DFT results

| Compound | Symmetry | System | Functional | Remark | Result |
|---|---|---|---|---|---|
| V4InC2Sb | P-6m2 | - | r²SCAN | - | mean density of states in a window of roughly ±0.2 eV centred on E_F 0.689 states/eV per atom |
| TiNbGe | I4/mmm | - | DFT-LDA | - | mean density of states in a window of roughly ±0.2 eV centred on E_F 0.585 states/eV per atom |
| MgCdRh2N2 | P4/mmm | - | GGA-PBEsol | - | mean density of states in a window of roughly ±0.2 eV centred on E_F 0.491 states/eV per atom; G_VRH 53.05 GPa; aggregate Young's modulus Y (VRH) 142.3 GPa; second-order elastic constant C11 173.1 GPa; second-order elastic constant C12 73.24 GPa; second-order elastic constant C13 109.5 GPa |
| Zr2TiAl | Fm-3m | - | DFT-LDA | - | mean density of states in a window of roughly ±0.2 eV centred on E_F 1.466 states/eV per atom; ⟨v_F⟩ 2.365 10⁵ m/s; degree of spin polarisation around E_F 4.59 %; maximum spin magnetic moment on a single atom 0.338 μB |
| Ta3Cu | Cmmm | - | HSE | - | mean density of states in a window of roughly ±0.2 eV centred on E_F 0.648 states/eV per atom; ⟨v_F⟩ 5.205 10⁵ m/s |
| CuZrP2 | P4/nmm | - | GGA-PBEsol | doubtful: the average over energy may be far from the value at the Fermi level itself, and can even change the other way | mean density of states in a window of roughly ±0.2 eV centred on E_F 0.330 states/eV per atom |
| Zr3O | P6_322 | - | DFT-LDA | - | mean density of states in a window of roughly ±0.2 eV centred on E_F 0.731 states/eV per atom |
| Pt2MgGa | P4/mmm | - | mBEEF | - | mean density of states in a window of roughly ±0.2 eV centred on E_F 0.252 states/eV per atom |
| TiPtAl | P63/mmc | +2.4% uniaxial strain along [11-20], other dimensions held | r2SCAN-L | - | mean density of states in a window of roughly ±0.2 eV centred on E_F 0.678 states/eV per atom |
| LaRhNiP2 | I-4m2 | - | GGA-PBEsol | - | mean density of states in a window of roughly ±0.2 eV centred on E_F 0.765 states/eV per atom; G_VRH 66.97 GPa; aggregate Young's modulus Y (VRH) 173.9 GPa; second-order elastic constant C11 243.8 GPa; second-order elastic constant C12 90.39 GPa; second-order elastic constant C13 106.4 GPa |
| Hf3TiIn | Imm2 | uniaxial strain ∥ [100]: +3%, transverse dimensions constant | r²SCAN | - | mean density of states in a window of roughly ±0.2 eV centred on E_F 0.900 states/eV per atom; E(ε) − E(0) 8.713 meV/atom; uniaxial normal stress (compression negative) 4.356 GPa |
| L12 TiPt3 | - | - | vdW-DF2 | doubtful | mean density of states in a window of roughly ±0.2 eV centred on E_F 0.581 states/eV per atom |
| La3Sb2Se | P-3m1 | - | WC+SOC | - | mean density of states in a window of roughly ±0.2 eV centred on E_F 0.388 states/eV per atom |
| BaLaCu2Sn2 | P-3m1 | - | r²SCAN | - | mean density of states in a window of roughly ±0.2 eV centred on E_F 0.656 states/eV per atom; isotropically averaged Drude plasma energy 2.730 eV; in-plane Drude plasma frequency 2.968 eV; ω_p ∥ c 2.177 eV; orientationally averaged ρλ figure of merit 27.42 10⁻¹⁶ Ω m²; (ρλ)_ab 24.40 10⁻¹⁶ Ω m² |
| A15 V3Ni | - | - | DFT-LDA | - | mean density of states in a window of roughly ±0.2 eV centred on E_F 1.452 states/eV per atom |
| SrIrAl4Si2 | P4/mmm | same cell size and shape as CaIrAl4Si2 | GGA-PBEsol | - | mean density of states in a window of roughly ±0.2 eV centred on E_F 0.201 states/eV per atom |
| MgLaCu2 | Fm-3m | (111) biaxial strain, ε_∥ = +3.6%, ε_⊥ = 0 | r2SCAN+SOC | - | mean density of states in a window of roughly ±0.2 eV centred on E_F 0.743 states/eV per atom; ⟨v_F⟩ 4.201 10⁵ m/s; avg. in-plane stress (+ = tension) 3.680 GPa |
| Cu7P | Fm-3m | - | GGA-PBEsol | - | mean density of states in a window of roughly ±0.2 eV centred on E_F 0.319 states/eV per atom |
| MoOBr2I2 | C2/m | - | vdW-DF-cx | - | mean density of states in a window of roughly ±0.2 eV centred on E_F 0.294 states/eV per atom; G_VRH 17.70 GPa; aggregate Young's modulus Y (VRH) 43.92 GPa; polycrystalline Poisson's ratio ν (Hill average) 0.241 |
| SnGe | P-6m2 | +1.5% uniaxial strain along [0001], other dimensions held | MS0 | - | mean density of states in a window of roughly ±0.2 eV centred on E_F 0.032 states/eV per atom |
| WCoPt | Imm2 | - | HSE | - | mean density of states in a window of roughly ±0.2 eV centred on E_F 0.453 states/eV per atom; ⟨v_F⟩ 6.604 10⁵ m/s; G_VRH 143.2 GPa; aggregate Young's modulus Y (VRH) 372.2 GPa; polycrystalline Poisson's ratio ν (Hill average) 0.300; aggregate compressional wave velocity V_P 5.282 km s⁻¹ |
| Ir2CuZn | P4mm | uniaxially strained by -0.75% along [100] | r²SCAN | - | mean density of states in a window of roughly ±0.2 eV centred on E_F 0.659 states/eV per atom; ⟨v_F⟩ 3.823 10⁵ m/s; E(ε) − E(0) 0.575 meV/atom; uniaxial normal stress (compression negative) -2.133 GPa |
| RuIrGa2 | P4/mmm | - | AM05 | - | mean density of states in a window of roughly ±0.2 eV centred on E_F 0.465 states/eV per atom; ⟨v_F⟩ 5.219 10⁵ m/s |
| AuAg3 | P-6m2 | - | rSCAN | - | mean density of states in a window of roughly ±0.2 eV centred on E_F 0.279 states/eV per atom; ⟨v_F⟩ 13.19 10⁵ m/s |